| formula | space group | case | method | remark | surface energy [J/m^2] |
|---|---|---|---|---|---|
| In2PSb | P3m1 | (11-20) surface, 8.9 Å film | PBE+D3 | doubtful: it includes the strain energy of another functional's geometry | 0.44 |
| Nb2O5 | Pmmn | (010) slab, 12.9 Å thick | MACE-MPA-0+D3(BJ) (machine-learned potential) | - | 0.91 |
| W2MoSi6 | I4/mmm | (110) slab, 6.8 Å thick | r2SCAN | doubtful: it includes the strain energy of another functional's geometry | 2.37 |
| Th2Al | I4/mcm | (101) surface, 11.2 Å film | PBEsol | - | 1.42 |
| CuPt-ordered GaAlAs2 | R3m | (11-20) surface, 6.0 Å film | r2SCAN+rVV10 | doubtful: it includes the strain energy of another functional's geometry | 0.96 |
| AlNO4 | P21 | (100) surface, 3.9 Å film | LDA | doubtful: it includes the strain energy of another functional's geometry | 0.37 |
| Hg2AsI | R3m | (11-20) surface, 8.9 Å film | LDA | - | 0.19 |
| PdNiSi2 | Pmn21 | (100) surface, 8.5 Å film | MACE-MPA-0 (machine-learned potential) | - | 1.54 |